Computed values

RPBE at r2SCAN's lattice run on diamond cubic Si in Fd-3m, interstitial N next to interstitial O, charge -1, Cs symmetry, local vibrational mode: the 2nd highest of 5 finished: harmonic vibrational frequency (64-site supercell, single k-point) = 943 cm-1
rev-vdW-DF2 run on amorphous SiO2 with 4.1 OH/nm², band of the bend of OH bonded to Si (mixed with the Si-O stretch of OH bonded to Si; motion of the slab's own bonds; the 4th highest in wavenumber of 4 such; one mode per cell) at the reacting site before the step O-H* + Hf(NEtMe)4 → O-Hf(NEtMe)3* + HNEtMe, 1.5 nm² supercell (remark: such values missed their lab check in r2SCAN+rVV10; one small patch, and a learned potential made the glass; less sure, as it couples to atoms that were held) finished: harmonic normal-mode frequency = 818 cm-1